Computed values

| crystal | symmetry | case | method | result | measured |
|---|---|---|---|---|---|
| Ge3SnO8 | C2/m | - | r2SCAN | volume 10.0 Å³ per atom | - |
| scandium(III) oxide | R3m, No. 160 | +0.5% [1-100] uniaxial strain | PBE | calculated smallest direct gap 3.620 eV | unstrained Sc2O3 (cubic, Ia-3): band gap = 6.0 eV |